DFT results

compound & space group & system & functional & result \\
\hline
rock-salt InSe & Fm-3m & Li substituting for In, 1 in 16 & r2SCAN+SOC & density of states N(E) averaged over approximately E$_F$ ± 0.4 eV 0.382 states/eV per atom \\
BaPtN & P4$_2$/mmc & Pb$_{Pt}$, 1 in 8 & HSEsol & density of states N(E) averaged over approximately E$_F$ ± 0.4 eV 0.313 states/eV per atom \\
Y$_2$Hf$_2$N$_3$ & C2/m & Vac$_{N}^{0}$ (next to 3 Hf and 3 Y), 35-atom cell & HISS & density of states N(E) averaged over approximately E$_F$ ± 0.4 eV 0.314 states/eV per atom \\
Sc$_3$Ru$_2$Ir & P4/mmm & Ir$_{Sc}^{0}$ (next to 8 Ru), 24-atom cell & TM & density of states N(E) averaged over approximately E$_F$ ± 0.4 eV 0.570 states/eV per atom \\
TaPd$_5$Al & P4/mmm & Nb$_{Ta}$, 1 in 4 & DFT-r2SCAN & density of states N(E) averaged over approximately E$_F$ ± 0.4 eV 0.448 states/eV per atom \\
Sr$_2$MgIr$_4$Sb$_3$ & P$\bar{4}$m2 & - & DFT-HSE06 & density of states N(E) averaged over approximately E$_F$ ± 0.4 eV 0.393 states/eV per atom \\
Au2Ag7InSn2 & P3m1 & - & DFT-HSE06 & density of states N(E) averaged over approximately E$_F$ ± 0.4 eV 0.268 states/eV per atom \\
TiNbGe & I4/mmm & W$_{Nb}$, 1 in 10 & DFT-PBEsol & density of states N(E) averaged over approximately E$_F$ ± 0.4 eV 0.563 states/eV per atom \\
Y$_2$Ir$_3$PdGa$_4$ & C222 & - & DFT-PBEsol & density of states N(E) averaged over approximately E$_F$ ± 0.4 eV 0.540 states/eV per atom \\
In$_2$BiSe$_2$S$_2$ & Imma & - & OFR2 & density of states N(E) averaged over approximately E$_F$ ± 0.4 eV 0.252 states/eV per atom \\
W2MoN3 & C2 & - & DFT-HSE06 & density of states N(E) averaged over approximately E$_F$ ± 0.4 eV 0.453 states/eV per atom \\
BaAgSn & P4/nmm & Vac$_{Ba}^{0}$, 24-atom cell & TM & density of states N(E) averaged over approximately E$_F$ ± 0.4 eV 0.700 states/eV per atom \\
AuBi$_2$F$_{12}$ & P$\bar{1}$ & - & HSE06+D3(BJ) & density of states N(E) averaged over approximately E$_F$ ± 0.4 eV 0.157 states/eV per atom \\
Ru$_5$Si$_3$ & P6$_3$/mcm & - & DFT-r2SCAN & density of states N(E) averaged over approximately E$_F$ ± 0.4 eV 0.646 states/eV per atom \\
V$_2$W & I4/mmm & Ti$_{V}$, 1 in 18 & DFT-r2SCAN & density of states N(E) averaged over approximately E$_F$ ± 0.4 eV 1.191 states/eV per atom \\
LaGeI & P$\bar{3}$m1 & - & rev-vdW-DF2 & density of states N(E) averaged over approximately E$_F$ ± 0.4 eV 0.325 states/eV per atom \\
rock-salt ScSe & Fm-3m & Lu substituting for Sc, 1 in 16 & r2SCAN-L & density of states N(E) averaged over approximately E$_F$ ± 0.4 eV 0.666 states/eV per atom \\
IrCo2Ni & P4/mmm & Mn substituting for Co, 25% Mn & vdW-DF-cx & density of states N(E) averaged over approximately E$_F$ ± 0.4 eV 1.363 states/eV per atom; spin polarisation near the Fermi level -3.85 %; net spin magnetization integrated over the cell 8.585 μ_B; largest atomic spin magnetic moment 2.666 μ_B \\
Hf$_4$ZnGa & P4/mcc & Cd$_{Ga}$, 1 in 4 & r2SCAN+SOC & density of states N(E) averaged over approximately E$_F$ ± 0.4 eV 0.953 states/eV per atom \\
TiTaRu$_2$ & Cmmm & - & SCAN+rVV10 & density of states N(E) averaged over approximately E$_F$ ± 0.4 eV 0.973 states/eV per atom \\
Y$_6$Co$_2$Zn & Immm & Hf$_{Y}$ (13-fold site), 1 in 24 & SG4 & density of states N(E) averaged over approximately E$_F$ ± 0.4 eV 1.033 states/eV per atom \\
VPdS2 & P-6m2 & - & TASK & density of states N(E) averaged over approximately E$_F$ ± 0.4 eV 0.584 states/eV per atom \\
Hf4InC2As & P-6m2 & neutral C-on-As antisite, 32-atom cell & DFT-r2SCAN & density of states N(E) averaged over approximately E$_F$ ± 0.4 eV 0.382 states/eV per atom \\
Hf$_2$CoCu$_3$Al$_2$ & P3m1 & Vac$_{Al}^{0}$ (next to 3 Co and 3 Cu), 32-atom cell & DFT-HSE06 & density of states N(E) averaged over approximately E$_F$ ± 0.4 eV 0.419 states/eV per atom \\
Pt3Si & C2/m & Ni substituting for Pt (site 1 of 3), 1 in 24 & DFT-HSE06 & density of states N(E) averaged over approximately E$_F$ ± 0.4 eV 0.209 states/eV per atom \\
Ba$_2$Pt$_6$BSb & R$\bar{3}$m & Vac$_{Pt}^{0}$, 30-atom cell & DFT-r2SCAN & density of states N(E) averaged over approximately E$_F$ ± 0.4 eV 0.413 states/eV per atom \\
Co$_6$Al$_5$CdSi$_3$ & P31m & far pair & BLYP & density of states N(E) averaged over approximately E$_F$ ± 0.4 eV 0.614 states/eV per atom \\
Heusler TiCu$_2$Al & - & Re$_{Ti}$, 1 in 8 & r2SCAN+SOC & density of states N(E) averaged over approximately E$_F$ ± 0.4 eV 0.488 states/eV per atom \\
Ca$_3$ZnN & Pm$\bar{3}$m & P$_{N}$, 1 in 8 & mTASK & density of states N(E) averaged over approximately E$_F$ ± 0.4 eV 0.415 states/eV per atom \\
Nb$_4$InGaB$_2$ & P$\bar{6}$m2 & Pb$_{In}$, 1 in 4 & r2SCAN+rVV10 & density of states N(E) averaged over approximately E$_F$ ± 0.4 eV 0.319 states/eV per atom \\
V$_2$Pt$_9$Ag & P4/mmm & - & DFT-PBEsol & density of states N(E) averaged over approximately E$_F$ ± 0.4 eV 0.975 states/eV per atom; spin polarisation near the Fermi level 23.68 %; largest atomic spin magnetic moment 0.519 μ_B \\
CrRhNi$_6$ & P$\bar{6}$m2 & - & DFT-r2SCAN & density of states N(E) averaged over approximately E$_F$ ± 0.4 eV 1.193 states/eV per atom; spin polarisation near the Fermi level -17.31 %; largest atomic spin magnetic moment 2.863 μ_B \\